Calculated properties

a-InGaZnO₄, O atom (bonded to 3 Ga; 2.94 Å from the defect) at an O vacancy (charge +2; the missing O was bonded to 2 Ga and 1 Zn; nearest metals Ga at 2.3 Å, Zn at 2.6 Å, Ga at 3.0 Å, Ga at 3.4 Å and Zn at 3.4 Å)
functional: r²SCAN
remark: such values missed their lab check; a learned potential made the glass
¹⁷O quadrupole coupling C_Q (eQV_zz/h): 5.07 MHz
electric-field-gradient (EFG) asymmetry η: 0.41